Simulation summary

Calculations on the ligand transfer F* + AlCl3 → Cl* + AlFCl2, which hands Cl to a top Al atom (originally bonded to 4 F and 2 O) on amorphous form of AlOF (1.39 nm² cell) with r2SCAN+rVV10 (remark: one site of one small amorphous model; the starting site has a lower form) yield a length of the new Cl-Al bond in the product of 2.60 Å. With r2SCAN-D4/SMD//B3LYP-D4 with no outer waters, we obtain for the aqueous-phase ligand exchange [Cu(H₂O)₆]²⁺ + C₈H₄O₄²⁻ → [Cu(C₈H₄O₄)(H₂O)₅] + H₂O (ligand, in any protonation state: phthalate) (remark: the same calculation in ωB97M-V/SMD missed its lab check; the method's mean absolute error on like measurements is 10.1 log units) a log10 of the binding constant at 25 °C of 16.0.